Within HSE06 hybrid DFT, Cd₂SeTe in P4̄m2, tetragonal (ε_[001] = -0.75%, uniaxial) is found to have a computed smallest valence-to-conduction band gap at the same k-point of 1.333 eV, an elastic strain energy of 0.171 meV per atom and a uniaxial tensile stress (negative in compression) of -0.190 GPa.
Within HSE06 hybrid DFT, ZrOsSi in P6̄2m, hexagonal is found to have a heat of formation of -0.96 eV atom⁻¹.
Ac2NTeI in C2/m was studied in DFT (PBEsol), where its electron effective mass equals 0.31 m₀.
Within HSE12, BaOs₂O₆ in P3̄1m, trigonal (remark: without LO-TO splitting) is found to have a highest phonon wavenumber at q = 0 (without LO–TO splitting) of 705 cm⁻¹.
ZrTiPd₂Cu₂In₂ in P4̄m2, tetragonal was studied in SevenNet-0 (machine-learned potential) (remark: without LO-TO splitting), where its highest phonon wavenumber at q = 0 (without LO–TO splitting) equals 200 cm⁻¹.
MnCr₂Se₄ in P1̄, triclinic ((001) plane strained biaxially by -2%) was studied in PET-OMat-S (machine-learned potential) (remark: doubtful), where its cell volume per atom equals 20.0 Å^3/atom.
Rb₃NbSeTe₃ in R3m, rhombohedral ((0001) plane strained biaxially by -1.2%) was studied in HSE06 hybrid DFT, where its computed smallest valence-to-conduction band gap at the same k-point equals 1.888 eV.
Within r2SCAN meta-GGA, Au₃GaAlSb₅ in R3m, rhombohedral (with the lattice vectors of In₃GaAlSb₅) is found to have a mean distance to the closest neighbouring atom of 2.761 Å and a ⟨d⟩ from the Au site to its 4 NNs of 2.767 Å.
Within rVV10, alpha-O in C2/m (remark: doubtful) is found to have a unit cell dimension b of 3.352 Å, a c of 4.241 Å and a mean distance to the closest neighbouring atom of 1.228 Å.
Sb2Se2Te in R3m was studied in r²SCAN+D3(BJ) (remark: without LO-TO splitting), where its highest phonon wavenumber at q = 0 (without LO–TO splitting) equals 196 cm⁻¹.
Within PET-OMat-S (machine-learned potential), Ca₂CdNi₂ in Immm, orthorhombic is found to have an incompressibility of 56 GPa.
WNiSi₂ in Cm, monoclinic was studied in MACE-MPA-0 (machine-learned potential), where its incompressibility equals 188 GPa.
Within r²SCAN50, Ag₂ZnPbS₄ in I4̄, tetragonal is found to have a computed smallest valence-to-conduction band gap at the same k-point of 3.054 eV.
Within HSE06 hybrid DFT, AgZn₂I₅ in P1, triclinic is found to have a computed bandgap energy of 3.46 eV.
Zr₂CN₄ in P3̄m1, trigonal was studied in optB88-vdW, where its cell volume per atom equals 12.7 Å^3/atom.
Within PET-MAD-S 1.6 (machine-learned potential), Mg₂CdZn₂O₅ in R3̄m, rhombohedral (ε_[11̄00] = +1.5%, uniaxial) is found to have a cell volume per atom of 10.3 Å^3/atom.